{"compound": "NbPtTe4", "space_group": "C2/m", "method": "r²SCAN", "remark": "doubtful: it includes the strain energy of another functional's geometry", "energy of formation [eV/atom]": -0.31}
{"compound": "Ca2ZrTiO6", "space_group": "I4/m", "method": "WC", "energy of formation [eV/atom]": -3.41}
{"compound": "orthorhombic Na₂Mg₂SiSe", "space_group": "Pmm2", "method": "GGA-PBEsol", "energy of formation [eV/atom]": -0.29}
{"compound": "tetragonal TaSbO₅", "space_group": "I4mm", "method": "GGA-PBE", "energy of formation [eV/atom]": -1.85}